compound  system  theory  remark  segregation energy from an interstitial site in bulk RhAl (negative if bound) (most stable site) [eV]
interstitially dissolved C at the [1-10] symmetric tilt Σ3 (112) grain boundary in CsCl-type RhAl  one solute atom per 0.87 nm²  r2SCAN  not checked against measurements  -2.05